With rVV10, we obtain for the (100) surface of Rh2CoSb [I4/mmm] (7.9 Å film) (remark: doubtful: it includes the strain energy of another functional's geometry) a surface energy per unit area of 1.77 J/m².